Calculated properties

Formula & Case & Method & Remark & Complex binding energy for ($\mathrm{La_{Hf}}$–$\mathrm{Mg_{Hf}}$)$^{-1}$ from $\mathrm{La_{Hf}}^{-1}$ + $\mathrm{Mg_{Hf}}^{0}$ (energy cost of separating the pair) [eV] \\
\hline
baddeleyite-type hafnium oxide & Mg-La pair ($\mathrm{Mg_{Hf}}$–$\mathrm{La_{Hf}}$) & PBE0 & the host may rearrange around La_Hf–Mg_Hf(-1) & 0.98 \\